First-principles data

Q: What does G0W0@ωB97X-D3(BJ)//ωB97X-D3(BJ) give for gaseous Co(MeCp)(CO) (name: carbonyl(methylcyclopentadienyl)cobalt) (remark: not checked against measurements)?
A: The BE of occupied level 25 (levels counted from the highest, degeneracies grouped) is 18.9 eV, the BE of occupied level 26 (levels counted from the highest, degeneracies grouped) is 21.3 eV, the BE of occupied level 27 (levels counted from the highest, degeneracies grouped) is 22.3 eV, the BE of occupied level 28 (levels counted from the highest, degeneracies grouped) is 23.8 eV, the BE of occupied level 29 (levels counted from the highest, degeneracies grouped) is 26.8 eV and the BE of occupied level 30 (levels counted from the highest, degeneracies grouped) is 34.6 eV.

Task: estimate the rev-vdW-DF2 result for SiBr3Cl* dissociation into SiBr3* + Cl* on ScSi(010) (Sc/Si termination, c < a < b setting) (remark: not checked against measurements).
Answer: ΔrE for separately adsorbed species -1.25 eV

Task: estimate the PBE0-D3(BJ)//ωB97X-D3(BJ) result for the vapor-phase oxidative addition (OA) step Pt(CH3)2(CO) + HBr → PtH(CH3)2Br(CO) (remark: the same calculation in ωB97M-V missed its lab check on transition metals' reaction enthalpies; a species has a lower, rearranged form).
Answer: enthalpy of reaction at 298 K -64.7 kJ mol⁻¹

Q: What does DFT-HSE06 give for a substitutional K impurity at the Al site (K_Al) in YAG (YAG) (Wyckoff 16a site with 6 O neighbours, mean distance 1.92 Å, chemical potentials set to the elemental phases) (remark: not checked against measurements)?
A: The formation energy in the 0 charge state with the Fermi level at the valence band maximum is 11.96 eV.

Q: What does transition-state theory on HSE06-D3(BJ)//r²SCAN+rVV10 give for the etch step (*Si)2(*SiI)SiI + H2O(g) + H2O(g) → (*Si)2(*SiI)Si(OH) + HI(g) + H2O(g) (H2O replacing I, with a second H2O as the proton's relay) on (2×1)-reconstructed Si(100) surface with each dimer atom capped by a single I (simulation box with 1.18 nm² in-plane area) (remark: r2SCAN+rVV10 missed its lab check on barriers; a higher saddle may lie on the way; includes the strain of a crowded layer)?
A: The log₁₀ of the surface reaction rate constant k (s⁻¹) from the adsorbed state at 25 °C is -10.1, the log₁₀ of the surface reaction rate constant k (s⁻¹) from the adsorbed state at 250 °C is -2.4 and the log₁₀ of the surface reaction rate constant k (s⁻¹) from the adsorbed state at 600 °C is 1.5.

Q: What does harmonic transition-state theory on rev-vdW-DF2 give for the reaction Ta(NH2)(Cp)* + H* → Ta(NH2)* + CpH* on N-terminated ε-TaN(10-11) (remark: this method missed its lab check on barriers; the surface itself rearranges; a much lower path may exist; the path's real top is probably higher; only an estimate, as no saddle converged)?
A: The log10 of the forward rate constant in site⁻¹ s⁻¹ at 200 °C and unit coverages is -22.8, the log10 of the forward rate constant in site⁻¹ s⁻¹ at 300 °C and unit coverages is -16.5, the log10 of the forward rate constant in site⁻¹ s⁻¹ at 400 °C and unit coverages is -12.0 and the log10 of the site-normalized backward rate constant in s⁻¹ at unit coverages, 300 °C is -3.0.

Task: estimate the DFT-HSE06 result for a substitutional Al impurity at the Si site next to a Li interstitial defect (Al_Si–Li_i) in quartz (silica) (P3221) (charge -1, spin 1/2, about C1 symmetry, nucleus: O with 2 Si at 1.60 to 1.63 Å, 3.63 Å from the atom with the most spin) (remark: this charge is never the stable one).
Answer: p-orbital spin population in the atom's PAW sphere 0.016 electrons

Task: estimate the DFT-PBEsol result for AlAs (F-43m) (in shear on (110) along [001], other stresses relaxed).
Answer: Cauchy shear stress at 1.4% shear strain 0.73 GPa, Cauchy shear stress at 3.5% shear strain 1.81 GPa, Cauchy shear stress at 7% shear strain 3.62 GPa, Cauchy shear stress at 10.5% shear strain 5.44 GPa, Cauchy shear stress at 14% shear strain 7.26 GPa and Cauchy shear stress at 17.5% shear strain 9.10 GPa

Task: estimate the HSE06 on r²SCAN geometries result for an In atom (bonded to 5 O; 3.27 Å from the defect) at interstitial H (charge -1; as H on metal; nearest metals Zn at 1.6 Å, In at 2.2 Å, Zn at 2.4 Å, Zn at 3.1 Å and In at 3.3 Å) in amorphous In-Zn mixed oxide with a molar In-to-Zn ratio of 1:2 (remark: such values missed their lab check, which had only other elements; a learned potential made the glass; usually not the lowest form at this charge; the sign means little, as η is near 1).
Answer: C_Q(¹¹⁵In) 226 MHz

Q: What does DFT-HSE06 give for a substitutional N impurity at the O site next to a substitutional Zn impurity at the In site (N_O–Zn_In) in bixbyite indium oxide (Ia-3) (energetically preferred configuration in each charge state) (remark: not checked against measurements)?
A: The ΔE_form at ε_vol = -1.5% (hydrostatic), q = +4, EF at VBM is 263 meV, the ΔE_form at ε_vol = +1.5% (hydrostatic), q = +4, EF at VBM is -272 meV, the change in defect formation energy at -2% biaxial strain in the (001) plane, most favorable orientation, charge state +4, Fermi level at the VBM is 368 meV, the change in defect formation energy at +2% biaxial strain in the (001) plane, most favorable orientation, charge state +4, Fermi level at the VBM is -344 meV, the E_form(ε = -1%) − E_form(ε = 0), uniaxial σ ∥ [110], q = +4, EF = EV, lowest-energy orientation is 37 meV and the E_form(ε = +1%) − E_form(ε = 0), uniaxial σ ∥ [110], q = +4, EF = EV, lowest-energy orientation is -89 meV.

Q: What does LAK on r²SCAN geometries give for an O atom (bonded to 3 Ga; 1.98 Å from the defect) at interstitial H (charge +1; as a hydroxyl; nearest metals Zn at 2.4 Å, Ga at 2.6 Å, In at 2.7 Å, Ga at 2.9 Å and Ga at 3.3 Å) in amorphous In-Ga-Zn oxide (In:Ga:Zn = 1:4:1) (remark: such values missed their lab check; a learned potential made the glass)?
A: The C_Q(¹⁷O) is 4.48 MHz.

Q: What does HSE06 on r²SCAN geometries give for an O atom (bonded to 1 In and 2 Ga; 2.97 Å from the defect) at interstitial H (charge -1; as H on metal; nearest metals In at 1.9 Å, In at 1.9 Å, Ga at 3.2 Å, Ga at 3.3 Å and Ga at 3.3 Å) in amorphous In-Ga-Zn oxide (In:Ga:Zn = 3:1:1) (remark: such values missed their lab check; a learned potential made the glass; usually not the lowest form at this charge)?
A: The C_Q(¹⁷O) is 4.54 MHz.

Task: estimate the DFT-r2SCAN result for an O atom (bonded to 1 Ga and 3 Zn; 3.33 Å from the defect) at interstitial H (charge +1; as a hydroxyl; nearest metals Zn at 2.4 Å, Zn at 2.5 Å, Zn at 2.5 Å, Ga at 3.0 Å and Zn at 3.0 Å) in amorphous Ga-Zn oxide (Ga:Zn = 1:1) (remark: not checked against measurements; a learned potential made the glass; without the cell's charged background, about 0.2 eV higher per unit of positive charge; with the core hole its sign may differ).
Answer: ΔEB(O 1s, initial state) with respect to the pristine-film O average 0.49 eV and change in the atom's initial-state O 1s binding energy on introducing the defect 0.33 eV

Task: estimate the DFT-PBEsol result for a Ta interstitial defect (Ta_i) in corundum (alumina) (most stable configuration on the diffusion path) (remark: a rival form or path lies close; not checked against measurements).
Answer: Ω_rel for q = +2 with EF at the valence-band maximum 23.5 Å^3 and ΔV_rel (q = +2, EF = EC) 39.9 Å^3

Q: What does r²SCAN on r²SCAN+rVV10 geometries give for a C atom (bonded to 3 H and N; one of 4 alike) of intact adsorbed W(NtBu)2(NMe2)2 on clean Cu(111) (surface coverage 0.67 nm⁻²)?
A: The Bader effective charge of carbon in the ground state is 0.28 e, the net Bader charge of the core-ionized carbon atom, core-hole charge included is -0.80 e and the screening electrons gained by the adsorbate with the core hole (Bader count, which overstates charge transfer) is 0.53.

Task: estimate the DFT-PBEsol result for the band of the N-H stretch of hydrogen-bonded NH bonded to two Si (one mode per cell) at the reacting site after the step N-H* + Si(nPr)(OMe)3 → N-Si(nPr)(OMe)2* + MeOH on β-Si3N4(0001) with 6.0 NH2 and 6.0 NH per nm² (1.5 nm² cell) (remark: not checked against measurements; the product may have lower forms; rough, from few k-points).
Answer: IR intensity per cell summed over both in-plane directions 1000 km/mol

Q: What does r²SCAN+rVV10 give for a C atom (in C6H16HfN2; bonded to 3 H and C; one of 2 alike) of the adsorbed product of the step O-H* + O-Hf(NEtMe)3* → (O)2Hf(NEtMe)2* + HNEtMe (earlier: Hf(NEtMe)4 binds at O-H and loses NEtMe as HNEtMe) on monoclinic ZrO2(-111) hydroxylated to 4.5 bridged OH groups/nm² (surface coverage 0.75 nm⁻²) (remark: the product may have lower forms)?
A: The C–H bond length is 1.09 angstrom, the bonded C–C distance is 1.52 angstrom and the z coordinate relative to the highest non-hydrogen atom of the slab without adsorbate is 4.4 angstrom.

Q: What does DFT-r2SCAN give for zirconium segregated at the Cu(001)∥TiN(001) coincidence interface (substitutional solute on the Cu sublattice at 0.9 Å from the interfacial plane, 0.83 nm² per solute, 13:9 supercell matching, rotation 33.7°, in-plane strain in TiN of 1.5% and 1.5%) (remark: not checked against measurements; an idealized interface, with no sites tried inside the TiN)?
A: The segregation energy from substitutional solution in bulk copper (negative when the solute is bound) is -1.46 eV.

Q: What does r²SCAN on r²SCAN+rVV10 geometries give for a surface Ta atom (bonded to 10 Ta, and to B and Cl of the adsorbate; 0.1 Å above the adsorbate-free surface's top heavy atom; Ta-Ta 2.77 to 3.39 Å, Ta-adsorbate B 2.23 Å, Ta-adsorbate Cl 2.54 Å) beside reacted BCl3 (split into BCl (on Ta) and 2 × Cl (on Ta)) on clean Ta(110) (surface coverage 0.81 nm⁻²) (remark: other products may be lower)?
A: The Bader effective charge of tantalum in the ground state is 0.34 e and the net Bader charge of the core-ionized tantalum atom, core-hole charge included is -0.38 e.

Task: estimate the r²SCAN+rVV10 result for the removal of one surface atom as Ir(g) on initially bare Ir(100), after adsorbing 13.6 O per nm² (1.18 nm² cell) (remark: not checked against measurements; an upper bound).
Answer: lowest removal energy found among the sites, with any ligands supplied by the surface 9.78 eV

Q: What does rev-vdW-DF2 give for the surface reaction N2O_ads → N2_ads + O_ads on Mo(110) with 4.5 × 10¹⁴ cm⁻² of preadsorbed N(CH3)2 (slab area 1.12 × 10⁻¹⁴ cm² per cell) (remark: not checked against measurements; an adsorbed state may be short-lived; it may split as it lands)?
A: The ΔrE for separately adsorbed species is -3.40 eV.

Q: What does RPBE//r²SCAN+rVV10 give for the reaction 1/2 N2(g) → N(surface) on Rh(111) slab, initially bare, with N surface coverage of 1.3 atoms per square nanometre (periodic surface cell, 0.75 nm² in area) (remark: r2SCAN+rVV10 missed its lab check; its electronic state is in doubt; r2SCAN+rVV10's magnetism here may be an artefact)?
A: The integral reaction energy at this coverage, averaged from zero coverage is -0.03 eV.

Task: estimate the r²SCAN ΔSCF result for a substitutional Ca impurity at the Hf site next to a Li interstitial defect (Ca_Hf–Li_i) in baddeleyite-type hafnium oxide (charge -1, atom: Ca with 7 O at 2.22 to 2.41 Å and 1 Li at 2.33 Å, part of the defect) (remark: such values missed their lab check, which had only other elements).
Answer: Ca 2p core-level shift with respect to Ca_Hf in the -2 charge state 0.23 eV, Ca 2p initial-state CLS vs. Ca_Hf (q = -2) 0.36 eV and core-hole screening contribution to the Ca 2p binding-energy shift with respect to substitutional Ca_Hf with charge -2 -0.13 eV

Q: What does RPBE//rev-vdW-DF2 give for CH3 adsorbed on Si-terminated NbSi2(10-12) precovered with 9.8 Si per nm² (1.53 nm² cell) (remark: the same calculation in rev-vdW-DF2 missed its lab check on clean surfaces)?
A: The chemisorption or physisorption energy (negative if bound) is -2.26 eV and the ΔE_ads relative to the clean surface (positive = weaker adsorption) is -0.24 eV.

Q: What does DFT-HSE06 give for a substitutional C impurity at the O site next to a substitutional Sr impurity at the Hf site (C_O–Sr_Hf) in HZO (Pc) (polar orthorhombic phase, Hf and Zr in alternate (001) planes, charge +1, spin 1/2, on the O site with 2 Hf and 2 Zr at a mean 2.19 Å, about C1 symmetry, nucleus: Zr with 7 O at 2.01 to 2.31 Å, 3.26 Å from the atom with the most spin) (remark: this charge is never the stable one; the isotropic part is numerically unsure by about 3 MHz; the isotropic part lacks core polarization)?
A: The zirconium-91 principal hyperfine coupling (smallest in magnitude) is -16.9 MHz, the intermediate-magnitude principal value of the ⁹¹Zr hyperfine tensor is -17.6 MHz and the ⁹¹Zr principal hyperfine coupling constant of largest magnitude is -23.5 MHz.

Q: What does binary-encounter-Bethe (BEB) theory on G0W0 levels//ωB97X-D3(BJ) give for gaseous AlMe2(OPh) (name: dimethyl(phenoxo)aluminium) (remark: not checked against measurements)?
A: The total EI cross section (10 eV) is 0.456 Å², the total EI cross section (12 eV) is 1.46 Å², the total EI cross section (15 eV) is 4.11 Å², the total EI cross section (20 eV) is 9.71 Å², the total EI cross section (30 eV) is 17.7 Å² and the total EI cross section (50 eV) is 24.0 Å².

Task: estimate the rev-vdW-DF2 result for adsorbed Ru(acac)3 on RuAl(110) (Al/Ru termination) (acac: acetylacetonate) (remark: this method missed its lab check).
Answer: chemisorption or physisorption energy (negative if bound) -3.98 eV and energy of formation from Ru(s), CH4(g), H2O(g) and H2(g) 13.08 eV

Q: What does r²SCAN+rVV10 give for the reaction Al-O + H2 → Al-H + H-O of one molecule with one Al-O bond in glassy HfAl2O5 (reactant state with the molecule at one representative scissile bond (1.82 Å), target Al centre bound to 5 O, leaving-group O bound to 3 Al at 98° and 132° to the scissile bond) (remark: a learned potential made the glass; other bonds change too)?
A: The q_Bader(attacked Al) is 2.50 e, the partial charge (Bader) on the leaving O is -1.65 e, the Bader charge on the attacking H atom of the molecule is 0.08 e and the Bader charge of the transferred hydrogen is -0.14 e.

Q: What does binary-encounter-Bethe (BEB) theory on Hartree-Fock orbitals with an ωB97M-V threshold give for gaseous AgO (name: silver monoxide) (remark: not checked against measurements)?
A: The total EI cross section (10 eV) is 0.0921 Å² and the total EI cross section (12 eV) is 0.367 Å².

Task: estimate the RPBE//r²SCAN+rVV10 result for the etch step (*Ge)2(*GeI)GeI + HCl(g) → (*Ge)2GeICl + *GeHI (HCl breaking the Ge-Ge dimer bond) on Ge(100)-(2×1), with one I on each dimer atom (1.28 nm² cell) (remark: r2SCAN+rVV10 missed its lab check on barriers).
Answer: activation barrier relative to the adsorbed reactants 2.77 eV, transition-state energy relative to the separated reactants 2.78 eV and ΔE‡_rev 0.83 eV

Task: estimate the PBEsol on r²SCAN+rVV10 geometries result for an unsupported (111) thin film of fluorite-structured CeO2 (Fm-3m) with 6 cation layers (1×2 supercell, non-passivated, 2 Y_Ce and 1 V_O in each 102 Å² cell, dopants placed in the outermost cation layer) (remark: the same calculation in r2SCAN+rVV10 missed its lab check).
Answer: Y seg. energy vs. mid-slab position (favourable when negative) -0.071 eV per Y

Task: estimate the r²SCAN+rVV10 result for the reaction B-N + CH3OH → B-OCH3 + H-N of one molecule with one B-N bond in amorphous SiBCN containing 8 atomic percent hydrogen (modeled as Si28B24N54C8H10) (at a single 1.45 Å bond chosen for a low-lying transition state, where the attacked B has 3 N neighbours and the leaving N has 1 H and 2 B neighbours at 104° and 118° to that bond, in the product) (remark: the glass is a bond-switching model; the attacked bond doesn't fully break).
Answer: internuclear distance r between the attacked boron and the leaving nitrogen 1.60 angstrom, distance of the molecule's oxygen atom from the attacked boron atom 1.47 angstrom, distance between the O of the molecule and the transferred H 2.57 angstrom and r(leaving N···transferred H) 1.04 angstrom